Computed values

When Sr3TaNb2O9 (P-3m1, No. 164) is calculated with GGA-PBEsol, the mean density of states in a window of roughly ±0.4 eV centred on E_F is 0.226 states/eV per atom and the mixing energy relative to SrTaO3 and SrNbO3 in the Pm-3m structure is -6.543 meV per atom.
When a Cu-on-Pt substitution (CuPt) in CoPtNi (P3m1, No. 156) (1 in every 9 substituted) is calculated with GGA-PBE, the mean density of states in a window of roughly ±0.4 eV centred on E_F is 1.222 states/eV per atom, the degree of spin polarisation around E_F is -65.63 %, the total spin moment m_s of the cell is 24.48 Bohr magnetons and the maximum local spin moment is 1.898 Bohr magnetons.
When ordered Ga0.5Al0.5Sb0.5P0.5 (P3m1, No. 156) is calculated with LAK, the mean density of states in a window of roughly ±0.4 eV centred on E_F is 0.026 states/eV per atom.
When Sb substituting for Te (next to 3 Nb) in NbWSe2Te2 (P3m1) (1 in 8) is calculated with PBE+D3(BJ), the mean density of states in a window of roughly ±0.4 eV centred on E_F is 0.457 states/eV per atom.
When a neutral Ge-on-Sn antisite (GeSn) in ordered Sn0.5Si1.5GeC (P3m1, No. 156) (simulation box of 32 atoms) is calculated with PW91 (remark: doubtful), the mean density of states in a window of roughly ±0.4 eV centred on E_F is 0.111 states/eV per atom.
We ran rev-vdW-DF2 on the neutral vacancy (VZr) (14-fold site) in omega-phase zirconium (simulation box of 36 atoms) and found that its mean density of states in a window of roughly ±0.4 eV centred on E_F is 1.141 states/eV per atom.
When YAlSi (Cmcm) is calculated with GGA-PBE, the mean density of states in a window of roughly ±0.4 eV centred on E_F is 0.306 states/eV per atom.
When Ga4N3As (Cm, No. 8) is calculated with GGA-PBEsol, the mean density of states in a window of roughly ±0.4 eV centred on E_F is 0.070 states/eV per atom.
We ran vdW-DF-cx on NbSSe (P-6m2, No. 187) (remark: doubtful) and found that its mean density of states in a window of roughly ±0.4 eV centred on E_F is 0.693 states/eV per atom.
When the neutral Mo vacancy (VMo) (site 1 of 2) in delta-molybdenum mononitride (P63mc, No. 186) (simulation box of 32 atoms) is calculated with rVV10, the mean density of states in a window of roughly ±0.4 eV centred on E_F is 0.434 states/eV per atom.
We ran GGA-PBEsol on Ta2V3Mn (R-3m, No. 166) and found that its mean density of states in a window of roughly ±0.4 eV centred on E_F is 0.606 states/eV per atom.
When Ta4NbMo3C6 (Pm, No. 6) is calculated with r²SCAN, the mean density of states in a window of roughly ±0.4 eV centred on E_F is 0.375 states/eV per atom and the mixing energy relative to Ta2Nb2C3 and Ta2Mo2C3 in the R3m structure is -46.18 meV per atom.
When a Ga-on-Pb substitution (GaPb) in PbNbO3 (Pm-3m, No. 221) (1 in every 8 substituted) is calculated with SCAN, the mean density of states in a window of roughly ±0.4 eV centred on E_F is 0.367 states/eV per atom.
When a neutral Ag-on-Ge antisite (AgGe) (next to 3 Ag and 6 Sc) in ScAgGe (P31m, No. 157) (simulation box of 27 atoms) is calculated with GGA-PBEsol, the mean density of states in a window of roughly ±0.4 eV centred on E_F is 0.407 states/eV per atom.
We ran GGA-PBEsol on the neutral vacancy (VAg) (site 2 of 2) in 4H-elemental silver (simulation box of 36 atoms) (remark: doubtful) and found that its mean density of states in a window of roughly ±0.4 eV centred on E_F is 0.295 states/eV per atom.
When a Bi-on-Se substitution (BiSe) (next to 3 Ti) in MoTiSe2Te2 (P3m1, No. 156) (1 in every 8 substituted) is calculated with r2SCAN+D3(BJ), the mean density of states in a window of roughly ±0.4 eV centred on E_F is 0.383 states/eV per atom.